{"formula": "TaMo2B6", "sg": "P6/mmm", "case": "+4.5% shear strain between [11-20] and [1-100]", "xc": "DFT-PBEsol", "density of states within about 0.2 eV of the Fermi level [states/eV per atom]": 0.472, "shear stress [GPa]": 9.894}
{"formula": "LiAu7O4", "sg": "C2/m", "xc": "SevenNet-l3i5 (machine-learned potential)", "lowest optical phonon at the zone centre (negative if imaginary) [cm⁻¹]": -109.1}
{"formula": "Ge₃Si₃N₈", "sg": "P6̄, #174", "case": "ε_biax = -1% in the (0001) plane", "xc": "DFT-PBE", "strain normal to the (0001) plane [%]": 0.431}
{"formula": "Pb₂SnTiO₆", "sg": "P4/mmm, #123", "xc": "DFT-PBEsol", "lattice constant a [Å]": 4.010, "lattice constant c [Å]": 7.967, "density [g/cm³]": 8.774, "mean distance to the nearest neighbour [Å]": 2.131, "shortest distance from Sn to its first shell of neighbours [Å]": 2.005, "longest distance from Sn to its first shell of neighbours [Å]": 2.067}
{"formula": "HfGe2SiO8", "sg": "Pmmm", "xc": "SevenNet-l3i5 (machine-learned potential)", "bulk modulus [GPa]": 221}
{"formula": "zinc-blende aluminum arsenide", "sg": "F4̄3m, #216", "case": "ε_[001] = +2.4%, uniaxial", "xc": "DFT-PBE", "density [g/cm³]": 3.562, "mean distance to the nearest neighbour [Å]": 2.490, "shortest distance from As to its first shell of neighbours [Å]": 2.490, "longest distance from As to its first shell of neighbours [Å]": 2.490, "mean transverse strain [%]": -0.739, "expt.": "unstrained AlAs (F-43m): density 3.79 g/cm³ (298 K)"}
{"formula": "NbTaTi₆Si₈", "sg": "Pmm2, #25", "xc": "SevenNet-l3i5 (machine-learned potential)", "remark": "without LO-TO splitting", "top optical phonon [cm⁻¹]": 346}
{"formula": "Sb2Te", "sg": "P4/nmm", "xc": "r2SCAN+rVV10", "density of states within about 0.2 eV of the Fermi level [states/eV per atom]": 0.449}